When HoGeSi (Cmcm) is calculated with r2SCAN, the ratio of the second-largest to the largest principal plasma energy is 0.90, the solar absorptance of a flat surface is 40 %, the visible light transmittance of a film 10 nm thick is 31 %, the −ε_1/ε_2 at 633 nm is 0.21, the 633 nm reflectivity is 53 % and the 633 nm reflectivity contrast between light polarizations is 17 points.
We ran r2SCAN on Sc7Au2Te2 (Imm2) and found that its ρ_calc is 6.31 g/cm³, its decomposition energy ΔE_d (compound minus competing phases) is 27 meV per atom, its cohesive energy per atom is 4.46 eV/atom and its Fermi-level density of states is 0.79 per eV per atom.
When Y3Sc2Al3O12 garnet is calculated with r2SCAN, the magnetic moment per atom is 0.00 μB/atom.
We ran Boltzmann equation in r2SCAN+rVV10, with Hg's mass set to 24.3 on Mg2HgTe3 (Imm2) (temperature: 300, mass of: Hg, mass: 24.3) and found that its average lattice thermal conductivity at room temperature (BTE, r2SCAN) with the atomic mass of one element changed is 3.83 W/(m K), its largest principal value of the r2SCAN BTE lattice thermal conductivity tensor at room temperature with the mass of one element artificially altered is 4.43 W/(m K), its lattice thermal conductivity along the least conductive direction at room temperature (BTE, r2SCAN, one element's atomic mass modified) is 3.38 W/(m K), its lattice thermal conductivity anisotropy κ_max/κ_min at room temperature with one element's mass changed (BTE, r2SCAN) is 1.31, its isotopically pure average lattice thermal conductivity at room temperature (r2SCAN, BTE, one element's mass changed) is 3.89 W/(m K) and its r²SCAN BTE mode-averaged phonon linewidth normalized by frequency at room temperature with mass substitution on one element is 3.12 %.
We ran r2SCAN+U on the (100) surface of Mn2CrSbO6 (P21/c) and found that its γ_surf is 1.32 J/m2.
When Tm4S3 (R-3m) is calculated with r2SCAN+rVV10, the formation energy from the elements is -1.92 eV/atom.
When ThPt3B (P4mm) is calculated with r2SCAN, the formation energy from the elements is -1.00 eV/atom.
We ran Boltzmann equation in the hybrid HSE06 on Ho2O2S (P-3m1) and found that its off-diagonal fraction κ_OD/κ_L at room temperature from phonon Boltzmann transport at the HSE06 level is 0.64 %, its κ_L,max/κ_L,min at room temperature (HSE06, BTE) is 1.51, its lattice thermal conductivity along the least conductive direction at room temperature (BTE, HSE06) is 10.92 W/(m K), its phonon ⟨Γ/ω⟩ at room temperature (HSE06, BTE) is 1.13 % and its average lattice thermal conductivity at room temperature (HSE06) is 14.65 W/(m K).
When a (0001) slab of Ti3RhC2 (P6_3/mmc) is calculated with r2SCAN, the γ_surf is 2.25 J/m2.
Experimentally, V3Si (Pm-3n) has a density of 5.7 g/cm³ (298 K). We ran PBEsol on cubic V3Si and found that its ρ_calc is 5.98 g/cm³, its decomposition energy ΔE_d (compound minus competing phases) is -32 meV per atom and its Fermi-level density of states is 1.85 per eV per atom.
When Ruddlesden–Popper Sr3V2O7 (I4/mmm) is calculated with r2SCAN+U, the ρ_calc is 5.24 g/cm³ and the decomposition energy ΔE_d (compound minus competing phases) is 7 meV per atom.
As measured, Cr2B (I4/mcm) has a band gap of 0 eV (tetragonal, metallic, no gap). We ran r2SCAN on CuAl2-type Cr2B and found that its calculated bandgap is 0.00 eV.
When InGaS3 (P6_1) is calculated with r2SCANh, of the electrons alone, at long wavelengths, the birefringence magnitude is 0.039 and the optical index n is 2.281.
When PdTi2Se4 (C2/m) is calculated with r2SCAN+rVV10, the V/N is 19.7 Å^3/atom.
When Tm2C2Te (C2/c) is calculated with r2SCAN+rVV10, the ρ_calc is 8.63 g/cm³, the decomposition energy ΔE_d (compound minus competing phases) is -6 meV per atom and the Fermi-level density of states is 0.20 per eV per atom.
We ran r2SCAN on YSc2N3 (P-3m1) and found that its formation energy from the elements is -2.05 eV/atom.
When a (130) slab of CsYHgSe3 (Cmcm) is calculated with r2SCAN, the γ_surf is 0.29 J/m2.
When Co2P2O7 (P2_1/c) is calculated with r2SCAN+U, the phonon mean free path at 50% cumulative lattice thermal conductivity at room temperature (BTE, r2SCAN+U) is 4.3 nm and the r2SCAN+U BTE 4ph share of heat-carrying phonon scattering at room temperature is 19.6 %.
When a (100) slab of Sc2SiSe (I4_1/amd) is calculated with r2SCAN, the WF is 4.13 eV.
When HgGaSbTe (R3m) (element: Hg) is calculated with r2SCAN, harmonic, the minimum optical phonon frequency at q = 0 (r2SCAN, imaginary given as negative) is 26 1/cm, the highest q = 0 phonon frequency from the analytic part of the r2SCAN dynamical matrix is 207 1/cm, the lowest wavenumber of the cell-doubling phonons calculated with r2SCAN (negative if imaginary) is 15 1/cm, the r2SCAN imaginary soft-mode frequency (most negative value, 0 if none) is 0 1/cm, the maximum phonon energy ħω_max (r²SCAN) is 210 1/cm and the average phonon frequency (r2SCAN) is 112 1/cm.
When Ta2N (P-31m) is calculated with r2SCAN, from the Fermi surface, the average plasma frequency ω_p is 4.00 eV.
We ran r2SCAN on YNbSi (P4/nmm) and found that its ρ_calc is 5.57 g/cm³, its decomposition energy ΔE_d (compound minus competing phases) is -36 meV per atom, its cohesive energy per atom is 5.79 eV/atom and its Fermi-level density of states is 0.35 per eV per atom.
When a (20-1) slab of MnAu3Al (P2_1/m) is calculated with r2SCAN, the γ_surf is 0.92 J/m2.
We ran r2SCAN on a (10-10) slab of hexagonal ZrP (P6_3/mmc) and found that its WF is 4.05 eV.